{"formula": "HCHO adsorbed on Si(100)-(2×1), with one Cl on each dimer atom", "case": "coverage 0.85 per nm², reacted: its O on 1 Si, its C on 1 Si, inserted into a surface bond, and in the surface 1 Si-Si bond opened", "xc": "rev-vdW-DF2//r2SCAN+rVV10", "remark": "not checked against measurements; other products may be lower", "reactive adsorption energy from the gas (negative if exothermic) [eV]": -1.12}
{"formula": "COH(ads) → CO(ads) + H(ads) on Si-terminated tetragonal WSi2(112)", "xc": "harmonic transition-state theory on RPBE//rev-vdW-DF2", "log10 of the forward rate constant in s⁻¹ at 200 °C": 6.9, "log10 of the forward rate constant in s⁻¹ at 300 °C": 7.9, "log10 of the forward rate constant in s⁻¹ at 400 °C": 8.7}
{"formula": "InGaZnO4 in a low-density amorphous state at 4.75 g/cm³", "case": "Ga atom (bonded to 4 O; 3.96 Å from the defect) at an O vacancy holding two H (charge 0; as two H on metals; the missing O was bonded to 1 In and 3 Zn; nearest metals Zn at 1.9 Å, In at 2.0 Å, Zn at 2.1 Å, Zn at 2.9 Å and Zn at 3.1 Å)", "xc": "LAK on r2SCAN geometries", "remark": "such values missed their lab check; a learned potential made the glass", "⁷¹Ga NMR quadrupolar coupling parameter C_Q [MHz]": 16.0}
{"formula": "amorphous Al2O3 surface bearing 7.2 OH groups per nm²", "case": "reaction MoCl5 → MoCl4* + Cl* at a full inhibitor layer of pivalic acid (bound by tBuCOOH + OH* → C5H9O2* + H2O; 3.6 per nm²), 1.11 nm² surface unit cell, gas-phase pressure of 10 Pa", "xc": "transition-state theory on optB88-vdW//r2SCAN+rVV10", "remark": "not checked against measurements; from a constrained structure, not a true saddle; one patch of a glass that a learned potential made; the final products' energy is unknown; the slab has a lower form; with estimated vibrations", "log10 of the net rate per site in s⁻¹ at 250 °C, ignoring competing reactions": -33.5, "log10 of the net rate per site in s⁻¹ at 400 °C, ignoring competing reactions": -26.5, "log10 of the net rate per site in s⁻¹ at 550 °C, ignoring competing reactions": -22.1}
{"formula": "Br atom transfer from adsorbed MoOBr3 to the Si-terminated Mo3Si(110) surface, leaving MoOBr2*", "xc": "r2SCAN+rVV10//rev-vdW-DF2", "remark": "this method puts whole depositions too far uphill", "Δ_rE for separately adsorbed species [eV]": -0.21}
{"formula": "hydrogenated amorphous Si network (H12Si108) in which 10% of the atoms are H", "case": "one HF molecule, lowest-energy site in one cell, centered 2.43 Å from the nearest atom of the pristine glass, shortest H–H contact 1.60 Å", "xc": "PBE0-D3(BJ) on r2SCAN+rVV10 geometries", "remark": "not checked against measurements; a learned potential made the glass; for the intact gas, which may also react with the glass", "solution energy (relative to the free gas, negative if bound) [eV]": -0.33}
{"formula": "fluorinated rutile SnO2(110), with 9.3 F per nm²", "case": "reaction Sn* + F* + HCOOH(g) → Sn(HCOO)* + HF(g) at a top Sn atom (originally bonded to 5 O and 1 F), 1.29 nm² cell", "xc": "r2SCAN+rVV10", "remark": "not checked against measurements; a state may be metastable; sensitive to the slab's thickness", "energy of reaction for ligand uptake [eV]": 0.10}
{"formula": "the gas-phase reaction PMe2(OEt) → PMe2 + OEt", "xc": "a collision-limit estimate on ωB97M-V//PBE0-D3(BJ)", "remark": "not checked against measurements", "log10 of an upper bound on the high-pressure rate constant in s⁻¹ at 200 °C": -19.1, "log10 of an upper bound on the high-pressure rate constant in s⁻¹ at 300 °C": -12.3, "log10 of an upper bound on the high-pressure rate constant in s⁻¹ at 400 °C": -7.5}
{"formula": "alpha-quartz SiO2", "case": "Pt_Si defect, lowest-energy structure taken separately for each charge", "xc": "HSE06", "remark": "the spin is unsure; the supercell may bias an open shell's anisotropy; not checked against measurements", "lowest principal elastic dipole moment at charge +1 and E_F = E_v (positive sign: defect expands the lattice) [eV]": -7.4, "middle eigenvalue of the elastic dipole tensor, charge state +1, E_F at the valence band maximum (positive for lattice expansion) [eV]": 0.9, "P_max(q = +1, E_F = E_VBM), largest eigenvalue of the elastic dipole tensor (positive = expansion) [eV]": 6.2}
{"formula": "amorphous HfO2 surface bearing 6.7 OH groups per nm²", "case": "reaction O-H* + Hf(NMe2)4 → O-Hf(NMe2)3* + HNMe2 (Hf(NMe2)4 = tetrakis(dimethylamido)hafnium) at a full inhibitor layer of acetylacetone (enol) (bound by Hacac + OH* → C5H7O2* + H2O; 3.3 per nm²), less one molecule per cell,, 1.19 nm² surface unit cell, gas-phase pressure of 10 Pa", "xc": "transition-state theory on rev-vdW-DF2//r2SCAN+rVV10", "remark": "not checked against measurements; a surface atom is drawn up, over an unknown barrier; an unconfirmed saddle; one patch of a glass that a learned potential made; with estimated vibrations", "Arrhenius E_a of the reaction from the adsorbed state at 250 °C [eV]": 1.36, "log10 of the rate constant from the adsorbed state in s⁻¹ at 250 °C": -4.3, "log10 of the backward rate constant (s⁻¹) at 250 °C": 5.9, "log10 of the probability of reaction per gas-surface collision at 250 °C": -18.5}
{"formula": "BN* → B* + N* on Mo(321)", "xc": "harmonic transition-state theory on rev-vdW-DF2", "remark": "this method missed its lab check on barriers", "log10 of the forward rate constant in s⁻¹ at 200 °C": -2.6, "log10 of the forward rate constant in s⁻¹ at 300 °C": 0.2, "log10 of the forward rate constant in s⁻¹ at 400 °C": 2.1, "log10 of the reverse rate coefficient in s⁻¹ per surface site at 300 °C, for unit coverages of the reacting species": 5.6}
{"formula": "missing oxygen atom in amorphous In-Ga-Zn oxide with In, Ga and Zn in the atomic ratio 3:1:1", "case": "averaged over samples, Fermi level at E_C, chemical potential from ½O2", "xc": "HSE06", "remark": "a learned potential made the glass; not checked against measurements", "E_form,min + E_mig (long-range), charge +2 [eV]": 3.01}
{"formula": "isolated neutral Ti–Bi diatomic system", "case": "lowest electronic state found, unrestricted calculation", "xc": "scalar-relativistic r2SCAN", "net unpaired electron count at an internuclear distance of 0.3 Å": 1, "net unpaired electron count at an internuclear distance of 0.35 Å": 1, "net unpaired electron count at an internuclear distance of 0.4 Å": 1, "net unpaired electron count at an internuclear distance of 0.45 Å": 1, "net unpaired electron count at an internuclear distance of 0.5 Å": 1, "net unpaired electron count at an internuclear distance of 0.6 Å": 1}
{"formula": "one Rh atom on free-standing monolayer 1T-PtS2 with two S vacancies, one in each face and as close as they can be", "case": "where it lands", "xc": "r2SCAN+rVV10", "q_Bader(Rh) [e]": 0.25, "Hirshfeld spin population of Rh, N↑ − N↓ [μB]": 0.90, "total spin moment of the cell [μB]": 1, "shortest Rh–Pt distance d_min [angstrom]": 2.49}
{"formula": "CF3 adsorbed on a bare TiN(100) slab", "case": "molecularly adsorbed at 0.86 per nm²", "xc": "rev-vdW-DF2", "remark": "the same calculation in r2SCAN+rVV10 missed its lab check", "adsorption energy E_ads (negative = exothermic) [eV]": -2.57}
{"formula": "amorphous In-Ga-Zn oxide (In:Ga:Zn = 1:1:4)", "case": "In atom (bonded to 5 O; 2.80 Å from the defect) at interstitial H (charge -1; as a hydroxyl; nearest metals Zn at 2.5 Å, Zn at 2.6 Å, In at 2.7 Å, In at 2.8 Å and Zn at 2.9 Å)", "xc": "HSE06 on r2SCAN geometries", "remark": "such values missed their lab check, which had only other elements; a learned potential made the glass; it may ionize in a larger cell; metals trap two of the electrons, and in HSE06 such forms are almost never as stable as charge +1; the sign means little, as η is near 1", "C_Q(¹¹⁵In) [MHz]": -139}
{"formula": "NiSi2", "sg": "Fm-3m", "case": "freestanding 1.71-nm-thick (110)-oriented thin film, thickness 9 ML, temperature 300 K, current direction [1-10], resolved by atomic-sphere weights", "xc": "r2SCAN", "ballistic conductance projected onto layer 1 from the top (Ni + Si), normalized to the total [%]": 13.0, "ballistic conductance projected onto layer 2 from the top (Ni + Si), normalized to the total [%]": 9.4, "ballistic conductance projected onto layer 3 from the top (Ni + Si), normalized to the total [%]": 9.7, "ballistic conductance projected onto layer 4 from the top (Ni + Si), normalized to the total [%]": 11.4, "ballistic conductance projected onto layer 5 from the top (Ni + Si), normalized to the total [%]": 13.0}
{"formula": "fourth transition state in the aqueous cleavage of the Si-Ge bond of SiH2(GeH3)-GeH3 (a cluster model of SiGe) by HF2⁻", "case": "3 further explicit waters, etchant at 1 mol/L, associative path; at this point: 2 H transfers", "xc": "B3LYP-D4/C-PCM", "r(Si–Ge_leaving) [angstrom]": 4.369, "modulus of the imaginary frequency ω_i [cm-1]": 123}
{"formula": "bond scission of adsorbed SiF2 that gives SiF* and F* on iridium (111)", "xc": "r2SCAN+rVV10//rev-vdW-DF2", "remark": "the same calculation in rev-vdW-DF2 missed its lab check", "E_TS − E_IS, with the adsorbed reactant as initial state [eV]": 1.32, "transition-state energy relative to the gas-phase reactant [eV]": -2.48}
{"formula": "NH2 adsorbed on 4H-SiC(0001), with one OH on each top Si atom", "case": "coverage 1.02 per nm², intact", "xc": "RPBE-D3//r2SCAN+rVV10", "remark": "not checked against measurements; an idealized termination", "adsorption energy E_ads (negative = exothermic) [eV]": -0.27}
{"formula": "Pd3Bi", "sg": "Pmma", "case": "r²SCAN geometry, cell setting with c < b < a", "xc": "PBEsol + Boltzmann transport with a constant relaxation time", "remark": "the same calculation in r2SCAN missed its lab check on Hall coefficients for a constant mean free path; a component's sign depends on the scattering that is assumed", "normal Hall coefficient at 295 K (low field along a, negative for n-type conduction) [×10⁻¹⁰ m³/C]": 0.313, "ordinary R_H at 295 K (H ∥ b, low-field limit, negative if electron-like) [×10⁻¹⁰ m³/C]": -7.21, "ordinary weak-field Hall coefficient at 295 K with the field along the c axis (negative for electron-like carriers) [×10⁻¹⁰ m³/C]": -1.00, "295 K ordinary Hall coeff. (low field, avg. over directions, − for electrons, + for holes) [×10⁻¹⁰ m³/C]": -2.63}
{"formula": "rupture of the Si–N linkage of Si(NHSiH3)(NH2)2–NH2 (a molecular model of silicon nitride) by HF and H3O⁺ acting together in water", "case": "3 additional explicit water molecules, 1 M preassociated etchant, associative pathway", "xc": "PBE0-D3(BJ)/SMD//B3LYP-D4", "remark": "this method missed its lab check", "Gibbs free energy of TS4 (Si–F bond formation) relative to the separated reactants at 25 °C [kJ/mol]": -68.8, "Gibbs free energy of the fourth intermediate (adduct) relative to the separated reactants at 25 °C [kJ/mol]": -153.3, "free-energy difference at 25 °C (fifth transition state, with Si–N cleavage, minus separated reactants) [kJ/mol]": -117.7, "ΔG(separated reactants → product complex) at 25 °C [kJ/mol]": -152.8}
{"formula": "fcc Rh(111) / Ir2Si-terminated MnP-type IrSi(101) junction", "case": "from bottom to top, 12:3 cell coincidence, strain no more than 2.4%, close-packed rows aligned", "xc": "PBEsol", "remark": "the same calculation in r2SCAN missed its lab check; an idealized interface; a lower structure may exist", "W_ad of the Rh/IrSi interface with Rh below [J/m^2]": 4.07}
{"formula": "β-Si3N4", "case": "As_N defect, charge +1, spin 1/2, on the N site with 3 Si at a mean 1.73 Å, about C3h symmetry, nucleus: Si with 4 N at 1.72 to 1.74 Å, 4.39 Å from the atom with the most spin, mean of 6 alike", "xc": "DD-PBE0 on HSE06 geometries", "remark": "this charge is never the stable one", "Voronoi spin population of the atom [electrons]": 0.001}
{"formula": "B2 NiAl", "sg": "Pm-3m", "case": "Mn_Al defect", "xc": "PBEsol", "remark": "not checked against measurements", "elastic dipole P, with P_ij = P δ_ij (positive for expansion of the host) [eV]": -0.2}
{"formula": "the reaction Ru(dmpd)2* → Ru(dmpd)* + dmpd* on Ru(10-15)", "case": "dmpd: 2,4-dimethylpentadienyl", "xc": "RPBE//rev-vdW-DF2", "remark": "this method puts whole depositions too far uphill", "Δ_rE for separately adsorbed species [eV]": -2.81}
{"formula": "gaseous HfOI2", "case": "name: diiodooxohafnium", "xc": "binary-encounter-Bethe (BEB) theory on Hartree-Fock orbitals with an ωB97M-V threshold", "remark": "not checked against measurements; Hartree-Fock's electronic state may differ from DFT's", "electron-impact TICS at 100 eV [Å²]": 13.9, "electron-impact TICS at 200 eV [Å²]": 10.6, "electron-impact TICS at 500 eV [Å²]": 6.02, "electron-impact TICS at 1000 eV [Å²]": 3.61}
{"formula": "wurtzite AlN with 16.7% Zn and 16.7% Hf on the cation sublattice", "case": "(0001) epitaxial film, +2% biaxial strain, alloy modeled by one Al32Zn8Hf8N48 SQS", "xc": "LDA", "remark": "the same calculation in r2SCAN+rVV10 missed its lab check", "in-plane optical dielectric constant (perpendicular to c)": 5.50, "high-frequency dielectric constant parallel to the c axis": 5.78}
{"formula": "amorphous In-Zn-O with In:Zn = 5:1", "case": "O atom (bonded to 3 In; 3.50 Å from the defect) at an O vacancy (charge 0; the missing O was bonded to 4 In; nearest metals In at 1.8 Å, In at 2.0 Å, In at 2.8 Å, In at 2.8 Å and In at 3.7 Å)", "xc": "LAK on r2SCAN geometries", "remark": "such values missed their lab check; a learned potential made the glass; the structure isn't a minimum in HSE06; it may ionize in a larger cell; includes a lasting rearrangement of the glass", "¹⁷O C_Q [MHz]": 3.37}
{"formula": "clean strained-Si (001) surface (2×1, −1.5% in-plane strain)", "case": "reaction N (adatom) + Si (top layer) → N (top layer) + Si (adatom) (incorporation of an adatom), 2.29 nm² surface cell", "xc": "rev-vdW-DF2//r2SCAN+rVV10", "remark": "not checked against measurements", "energy change on incorporation (negative if favorable) [eV]": -0.61}
{"formula": "single Zn_Si defect 1.9 Å beneath the Si-terminated PtSi(011) surface", "case": "c > a > b cell setting", "xc": "rev-vdW-DF2", "Zn height above the topmost atoms of the clean surface [angstrom]": -1.99, "deviation of the zinc atom from the regular lattice position [angstrom]": 0.14, "shortest Zn–Pt distance [angstrom]": 2.54, "shortest Zn–Si distance [angstrom]": 2.68, "q_Bader(Zn) [e]": 0.47, "Δr_max (host atoms) [angstrom]": 0.22}
{"formula": "gaseous AsH2(NH2)⁺", "case": "doublet, cation of: aminoarsine", "xc": "ωB97X-D3(BJ)", "charge on the As atom from Hirshfeld population analysis (HPA) [e]": 0.56, "Hirshfeld partial charge of each terminal H ligand at the As center [e]": 0.09, "sum of Hirshfeld atomic charges in the amido ligand [e]": 0.26, "Hirshfeld spin density on As": 0.50, "Hirshfeld spin population ρ_spin of each single-atom H substituent on the central As": 0.06, "Hirshfeld spin population ρ_s(amido)": 0.38}